Q: What does r2SCAN give for a film with its surfaces parallel to the (11-20) planes of KYbS2 (approx. thickness 8 Å, Cs instead of the outermost K) (remark: 4f levels left out)?
A: The electron affinity is 1.6 eV.

Q: What does HSEsol give for a (11-20)-oriented rhombohedral ordered Cd0.6Hg0.4Se surface (space group No. 160) (thickness t = 4.3 Å)?
A: The valence band maximum below the vacuum level is 6.1 eV.

Q: What does optPBE-vdW give for monoclinic ordered BaMo0.5W2.5Se3 (space group No. 6)?
A: The volume is 23 A^3/atom.

Q: What does r2SCAN give for trigonal ScAl5N6 (space group No. 157)?
A: The me* is 1.05 m_e.

Q: What does r2SCAN give for rhombohedral Ti3Co4Zn (space group No. 166)?
A: The unit-cell edge length a is 4.151 Å and the c-axis lattice parameter is 20.40 Å.

Task: estimate the RPA@r²SCAN result for WSeO6 (space group P312).
Answer: enthalpy of mixing ΔH_mix from the P6322 end members SeO3 and WO3 -43.30 meV/atom

Task: estimate the r²SCAN+rVV10 result for a neutral Mg-on-Ni antisite defect in tetragonal MgY2Ni (space group No. 123) (supercell size: 32 atoms).
Answer: DOS within ~0.4 eV of EF 0.698 states/eV per atom

Q: What does PET-OMAD-S (machine-learned potential) give for tetragonal TaW5Au2 (space group No. 115)?
A: The bulk modulus is 261 GPa.

Q: What does r²SCAN+D3(BJ) give for S on the Se site (site 3 of 3) in trigonal SbSe (space group No. 164) (site fraction 1/24)?
A: The calculated energy separation between the highest filled and lowest empty states is 0.000 eV.

Task: estimate the PBEsol result for a film with its surfaces parallel to the (100) planes of TiFePt2 (approximately 8 Å in thickness, {110}-oriented in the parent tetragonal frame, manganese in place of the outermost iron) (remark: doubtful).
Answer: E_vac − EF 4.5 eV

Q: What does PBEsol give for Ge on the Ga site in cubic MnRuCoGa (space group No. 216) (site fraction 1/8)?
A: The DOS within ~0.4 eV of EF is 0.737 states/eV per atom, the spin polarization near EF is 75.55 %, the total magnetization of the cell is 25.52 μB and the largest local magnetic moment (spin contribution) is 2.890 μB.

Q: What does PBEsol give for P on the Se site (3-fold site) in a sheet of PtTa2S2Se4 (12.5% P doping) (remark: doubtful)?
A: The E_vac − EF is 5.4 eV.